compound, functional, remark, conduction band offset of InAs0.375Sb0.625 with respect to In0.75Al0.25As0.5Sb0.5 [eV], valence band offset of In0.75Al0.25As0.5Sb0.5 with respect to InAs0.375Sb0.625 [eV], calculated energy gap of In0.75Al0.25As0.5Sb0.5 [eV], calculated energy gap of InAs0.375Sb0.625 [eV]
"In0.75Al0.25As0.5Sb0.5/InAs0.375Sb0.625 heterostructure, strained to In0.75Al0.25As0.5Sb0.5 (001)", HSE06 + spin-orbit coupling, a layer has next to no gap, -0.280, -0.292, 0.548, -0.0243